HfZr2Ta2O11 in C2 by r2SCAN → energy of formation -3.44 eV per atom
Rb2GaAlSn4 in Cc by HSE06 → theoretical band gap 0.62 eV